When magnesium sulphide in P6₃mc, hexagonal is calculated with DFT (r2SCAN), the energy relative to the P42/mnm phase is -22.54 meV atom⁻¹.